DFT results

Mg2Zn8Se2TeS7 (Pm, #6) | PBEsol+D3(BJ) (remark: doubtful: it includes the strain energy of another functional's geometry) | mixing enthalpy with respect to R3m MgZn4SeTe4 and R3m MgZn4SeS4: 10.38 meV/atom